Computed values

At the PET-OMat-S (machine-learned potential) level, WRuCoPd intermetallic (Pmmm) shows a lowest zone-centre optic mode frequency (negative when imaginary) of 56.89 1/cm.

According to GGA-PBEsol, CaCuSiGe2 (I4mm) has a lowest zone-centre optic mode frequency (negative when imaginary) of 106.8 1/cm, a basal-plane ρ_e-ph at 300 K of 12.74 uOhm cm, a phonon contribution to the c-axis resistivity at 300 K of 63.67 uOhm cm, an electron-phonon coupling strength λ of 0.443 and an electron mean free path (EMFP) at 300 K of 10.90 nm.

According to HSE, VCo3S4 (P-43m) (on the lattice of VCo3Se4) has a lowest zone-centre optic mode frequency (negative when imaginary) of -89.23 1/cm.

At the HSE level, the thallium sulfide Tl2S (P-3m1) (at the lattice parameters of Tl2Se) shows a lowest zone-centre optic mode frequency (negative when imaginary) of 40.41 1/cm.

According to HSE, Cd4Zn3S6Se (R3m) (biaxially strained by -0.5% in the (0001) plane) has a lowest zone-centre optic mode frequency (negative when imaginary) of 25.58 1/cm.

At the PET-MAD-S 1.6 (machine-learned potential) level, RaMgSbH (P3m1) shows a lowest zone-centre optic mode frequency (negative when imaginary) of 71.91 1/cm.

At the SevenNet-0 (machine-learned potential) level, CuAu2AgIn intermetallic (P3m1) shows a lowest zone-centre optic mode frequency (negative when imaginary) of 34.99 1/cm.

At the GGA-PBEsol level, the silver hafnium fluoride Ag3HfF7 (Cm) shows a lowest zone-centre optic mode frequency (negative when imaginary) of 31.90 1/cm, an orientationally averaged electronic relative permittivity ε_r,∞ of 3.243 and a long-wavelength index of refraction (isotropic average) of 1.801.

At the rev-vdW-DF2 level, the barium hafnium arsenide BaHfAs2 (R-3m) shows a lowest zone-centre optic mode frequency (negative when imaginary) of 78.59 1/cm.

According to BEEF-vdW, the zirconium sulfide ZrS2 (P63mc) (biaxially strained by -3% in the (0001) plane) has a lowest zone-centre optic mode frequency (negative when imaginary) of 15.29 1/cm.

At the HSE level, MgAg2Al2 intermetallic (C2/m) shows a lowest zone-centre optic mode frequency (negative when imaginary) of 66.95 1/cm.

According to r²SCAN, CsRbH4N2 (Pm) has a lowest zone-centre optic mode frequency (negative when imaginary) of 37.35 1/cm, an orientationally averaged electronic relative permittivity ε_r,∞ of 2.669 and a long-wavelength index of refraction (isotropic average) of 1.634.

At the MACE-MPA-0+D3(BJ) (machine-learned potential) level, solid hydrogen peroxide (HO) (P41212) (external pressure of 2 GPa) shows a lowest zone-centre optic mode frequency (negative when imaginary) of 73.84 1/cm.

According to r²SCAN, the lanthanum copper sulfide LaCuS2 (P3m1) (external pressure of 2 GPa) has a lowest zone-centre optic mode frequency (negative when imaginary) of 65.65 1/cm, an orientationally averaged electronic relative permittivity ε_r,∞ of 7.725, a long-wavelength index of refraction (isotropic average) of 2.779 and a double refraction (n_e − n_o) of -0.004.

According to PET-OMAD-S (machine-learned potential), AuIn2SbTe2 (I-4m2) has a lowest zone-centre optic mode frequency (negative when imaginary) of 17.64 1/cm.

At the MACE-MPA-0 (machine-learned potential) level, Ga5N4Sb (I-4m2) (remark: doubtful: it relaxed to a cell whose proportions differ from the given one's by over 8%) shows a lowest zone-centre optic mode frequency (negative when imaginary) of 39.94 1/cm.